DFT results

crystal & system & functional & remark & result \\
\hline
Ge dangling bond (backed by two Si and one Ge) with added OH near the interface of SiO2 on relaxed Si0.25Ge0.75(001) & 0.9 Å into the Si0.25Ge0.75 from interface 1 & HSE06 & one site in one model; the site was built around H, so may be tight; a lower structure may be missing; not checked against measurements & ΔE$_{rxn}$ for passivation against O$_{2}$ and H$_{2}$ molecules at a mid-gap E$_{F}$ of Si$_{0.25}$Ge$_{0.75}$ (negative exothermic) -3.29 eV; passivation reaction energy (negative if exothermic) from H$_{2}$O, releasing 1/2 H$_{2}$, Fermi level at mid-gap of Si$_{0.25}$Ge$_{0.75}$ -0.67 eV \\
regular Si-Si bond with added OH near the interface of Si4O5N2 on Si(001) & 1.0 Å into the Si from interface 1 & r2SCAN & one site in one model; a lower structure may be missing; not checked against measurements & passivation reaction energy (negative = exothermic) with O$_{2}$ and H$_{2}$ molecules as reservoirs, E$_{F}$ at mid-gap of Si -3.47 eV; energy of passivation by H$_{2}$O with elimination of 1/2 H$_{2}$ (E$_{F}$ midway between the Si VBM and CBM, negative if exothermic) -0.99 eV \\
Ge dangling bond backed by Ge_2O, with added OH, in the interface region of GeO$_{2}$ on a Ge(001) substrate & 0.8 Å into the Ge from interface 1 & HISS & one site in one model; the site was built around H, so may be tight; a lower structure may be missing; the passivant also bonds to other atoms; its depth differs with its charge; not checked against measurements & passivation reaction energy (negative = exothermic) with O$_{2}$ and H$_{2}$ molecules as reservoirs, E$_{F}$ at mid-gap of Ge -3.56 eV; energy of passivation by H$_{2}$O with elimination of 1/2 H$_{2}$ (E$_{F}$ midway between the Ge VBM and CBM, negative if exothermic) -0.81 eV \\
Al dangling bond (backed by three N) with added OH near the interface of Si3N4 on the polar faces of Al0.25Ga0.75N & 0.7 Å into the Al0.25Ga0.75N from interface 1, the metal face, (0001), of Al0.25Ga0.75N against Si3N4 & HSE06 & one site in one model; the site was built around H, so may be tight; a lower structure may be missing; its depth differs with its charge; not checked against measurements & ΔE$_{rxn}$ for passivation against O$_{2}$ and H$_{2}$ molecules at a mid-gap E$_{F}$ of Al$_{0.25}$Ga$_{0.75}$N (negative exothermic) -3.64 eV; passivation reaction energy (negative if exothermic) from H$_{2}$O, releasing 1/2 H$_{2}$, Fermi level at mid-gap of Al$_{0.25}$Ga$_{0.75}$N -1.02 eV \\